Simulation summary

polar o-Hf0.5Zr0.5O2 with 3.12% of the cations replaced by Zn and 1.56% of the O sites left vacant as compensation, Zr16Hf15ZnO63 SQS supercell, one configuration, matched to the polar phase's (001) plane at 0% biaxial strain, own lowest-energy orientation by PBEsol (remark: not checked against measurements) → calculated band-gap energy (counting any defect levels) 3.55 eV
Si(100)-(2×1), with one OH and one H on each dimer, and every OH on the same side of the row, C atom (in C4H8O; bonded to 2 H and 2 C; one of 2 alike) of reacted butanal (inserted into a surface Si-Si bond), coverage 0.85 per nm² by PBEsol ΔSCF on r2SCAN+rVV10 geometries (remark: not checked against measurements; the surface is metastable, as it has a lower form; other products may be lower) → core-level C 1s binding-energy shift (relative to C bonded to 2 H and 2 C in gaseous butanal, a mean over 2 such atoms) -1.57 eV
cubic Y2O3 (Ia-3), Ge on Y's site next to interstitial H, charge +1, spin 1/2, on the Y site with 6 O at a mean 2.28 Å, about C1 symmetry, nucleus: O with 1 Ge at 1.82 Å and 3 Y at 2.32 to 2.47 Å, 1.82 Å from the atom with the most spin by PBEsol on HSE06 geometries (remark: this charge is never the stable one) → isotropic hyperfine interaction with the oxygen-17 nucleus -39.0 MHz, uniaxial hyperfine constant b of the oxygen-17 nucleus (A∥ = a + 2b) -13.5 MHz, ¹⁷O quadrupolar coupling constant CQ -4.48 MHz, integrated spin magnetization in the atom's Voronoi volume 0.085 electrons
ZnTe (F-43m), tellurium vacancies, +2 charge state, excluding phonon scattering by free carriers by PBEsol (partly with r2SCAN force constants) + T-matrix and Boltzmann transport (remark: the same calculation in r2SCAN missed its lab check on dopants that give free carriers; the defect's scattering is probably a little low; a lower structure may have been missed; this charge state may not be the stable one) → κ_lat(300 K) at a defect concentration of 1×10¹⁷ cm⁻³ 21.5 W/mK, phonon thermal conductivity at room temperature and a defect density of 1 × 10¹⁸ cm⁻³ 20.6 W/mK, phonon thermal conductivity at room temperature and a defect density of 1 × 10¹⁹ cm⁻³ 15.2 W/mK, phonon thermal conductivity at room temperature and a defect density of 1 × 10²⁰ cm⁻³ 6.57 W/mK, κL at room temperature with 1 × 10²¹ defects/cm³ 2.16 W/mK
HfF2* → HfF* + F* on Si-terminated HfSi(210) (b < c < a) by harmonic transition-state theory on optB88-vdW//rev-vdW-DF2 (remark: the same calculation in rev-vdW-DF2 missed its lab check on barriers; the barrier may be too low, as DFT didn't follow the whole path) → log10(kf/s⁻¹) at 200 °C -3.6, log10(kf/s⁻¹) at 300 °C -0.5, log10(kf/s⁻¹) at 400 °C 1.6, base-10 logarithm of the per-site reverse rate constant in s⁻¹ at 300 °C and unit coverages 6.5
β-Si3N4(0001) with 6.0 NH2/nm² and 6.0 NH/nm², band of the antisymmetric N-H stretch of NH2 bonded to Hf (3 modes per cell) at the reacting site after the step N-HfCl(NH2)2* + NH3 → N-Hf(NH2)3* + HCl (earlier: HfCl4 binds at N-H and loses Cl as HCl, then NH3 replaces the grafted group's Cl with NH2, releasing HCl (twice)), slab model with a cell area of 1.5 nm² by r2SCAN+rVV10 (remark: such values missed their lab check in r2SCAN+rVV10; the product may have lower forms) → lowest harmonic normal-mode frequency within the band 3553 cm^-1, ν̃_harm of the band's highest-wavenumber component 3574 cm^-1
α-Al2O3 (R-3c), Y on Al's site next to interstitial O, charge +2, spin 1, about C1 symmetry, nucleus: O with 1 O at 1.38 Å, 1 Al at 1.81 Å and 1 Y at 2.37 Å, part of the defect, 3.97 Å from the atom with the most spin by PBEsol on HSE06 geometries → isotropic hyperfine interaction with the oxygen-17 nucleus -45.7 MHz, uniaxial hyperfine constant b of the oxygen-17 nucleus (A∥ = a + 2b) -24.7 MHz, ¹⁷O quadrupolar coupling constant CQ -16.5 MHz, integrated spin magnetization in the atom's Voronoi volume 0.288 electrons
fluorinated monoclinic ZrO2(001), with 7.5 bridging F per nm², etch step *ZrF2 + *O + HF(g) + H2O(g) → *ZrF2-F + *O-H + H2O(g) (HF splitting its H-F bond over ZrF2 and O, with H2O as the proton's relay), 1.07 nm² cell by HSE06-D3(BJ)//r2SCAN+rVV10 → calculated initial thin-slab band gap including surface states 5.55 eV, energy of the highest occupied state of the initial slab, referenced to vacuum -8.92 eV, slab conduction band minimum (CBM) including surface states, relative to vacuum, before reaction -3.36 eV, calculated thin-slab band gap including surface states after the reaction step and removal of any gaseous product 5.54 eV, position of the slab's highest occupied electronic level after the step and loss of any gaseous product (vacuum level set to zero) -9.00 eV, vacuum-aligned lowest unoccupied level of the product slab, free of gaseous products -3.46 eV
bare Ir(111), band of the symmetric C-H stretch of CH2 bonded to C and Zn (one mode per cell) at the reacting site after the step ZnEt2 → ZnEt* + Et*, 1.0 nm² cell by PBEsol (remark: such values missed their lab check in r2SCAN+rVV10; the product may have lower forms) → harmonic vibrational frequency 2953 cm^-1
V on Si's site with added H near the interface of nitrided SiO2 on the polar faces of 4H-SiC, 3.1 Å into 4H-SiC from interface 1, Si face (0001) of 4H-SiC against nitrided SiO2 by HSE06 (remark: one site in one model) → net spin magnetic moment in charge state -1 1 μ_B, max. Hirshfeld spin per atom (V, q = -1) 0.97 μ_B
α-cristobalite SiO2(101) with 4.9 single silanols per nm², C atom (bonded to 3 H and C; one of 3 alike) of intact adsorbed Y(EtCp)3, coverage 0.61 per nm² by r2SCAN ΔSCF on r2SCAN+rVV10 geometries (remark: not checked against measurements) → core-level C 1s binding-energy shift (relative to C bonded to 3 H and C in gaseous Y(EtCp)3, a mean over 3 such atoms) -0.41 eV, initial-state part of the C 1s shift (relative to C bonded to 3 H and C in gaseous Y(EtCp)3, a mean over 3 such atoms) -0.09 eV, final-state (screening) part of the C 1s shift (relative to C bonded to 3 H and C in gaseous Y(EtCp)3, a mean over 3 such atoms) -0.32 eV
near-interface Si_Al in an a-Al2O3/a-InGa3Zn2O8 stack, 1.9 Å into the amorphous Al2O3 from interface 2, at a site bonded to 4 O, Fermi level at the VBM of amorphous InGa3Zn2O8, against Si and fcc Al by HISS (remark: one site in one model; a hybrid's energy for a metal is a doubtful reference; not checked against measurements) → defect formation energy E_f for q = +1 -2.81 eV
amorphous phase of In-Ga-Zn-O with 2:3:1 cation stoichiometry, O atom (bonded to 2 In, 1 Ga and 1 Zn; to 1 In, 1 Ga and 1 Zn without the defect; 3.01 Å from the defect) at an O vacancy holding one H (charge -1; as H on metal; the missing O was bonded to 1 In, 1 Ga and 2 Zn; nearest metals Zn at 1.8 Å, Zn at 1.9 Å, Ga at 2.1 Å, In at 2.4 Å and In at 3.4 Å) by HSE06 on r2SCAN geometries (remark: such values missed their lab check; a learned potential made the glass; metals trap two of the electrons, and in HSE06 such forms are almost never as stable as charge +1; the sign means little, as η is near 1) → ¹⁷O NMR quadrupolar coupling parameter C_Q 3.75 MHz
4H-SiC (P63mc), B on C's site next to a vacancy of C, on the quasi-cubic site of C and the quasi-cubic site of C, net spin 1 μB at charge 0 and 0 μB at charge -1 by r2SCAN (remark: such energies were too low in their lab check) → photon energy of vertical emission on electron capture at charge 0, if radiative 0.26 eV, vertical electron photoionization energy of the defect in charge state -1 1.56 eV, vertical emission energy for radiative capture of a hole by the defect in charge state -1 1.04 eV, vertical optical ionization energy, hole to the valence band, initial charge state 0 2.35 eV
a shorted capacitor of tetragonal (P4mm) PbTiO3 (001) on SrO-ended SrRuO3(001) and under Au(001), 17 cation planes thick, ending in TiO2, cubic perovskite SrRuO3 and fcc Au strained to fit the film, abrupt single-domain model, polarized away from the top interface, reached by spontaneous reversal from the opposite polarity, planes counted from the interface that the polarization points away from by r2SCAN+rVV10 (remark: not checked against measurements; the top electrode is strained by up to 5.7%) → mean QTAIM charge of the cations in cation plane 1 2.26 e, mean QTAIM charge of the cations in cation plane 2 1.44 e, mean QTAIM charge of the cations in cation plane 3 2.32 e, mean QTAIM charge of the cations in cation plane 4 1.43 e, mean QTAIM charge of the cations in cation plane 5 2.32 e, mean QTAIM charge of the cations in cation plane 6 1.44 e
CoSi(100) slab with one Sc atom substituted at the Si site 3.0 Å below its Co/Si-terminated surface by rev-vdW-DF2 (remark: this method missed its lab check on pure metals; the clean slab may be magnetic) → E_sub (Sc replacing Si, solid Sc and Si as references) 0.69 eV